W2TiMoSi4 (space group Pmm2), Cr substituting for W (site 3 of 4), 1 in 8 by r2SCAN meta-GGA -> lattice constant a 3.116 angstrom, cell parameter along the b axis 7.441 angstrom, unit cell dimension c 10.06 angstrom, mean distance between the dopant and its 6 nearest neighbours 2.495 angstrom, relative change in volume per atom -1.330 %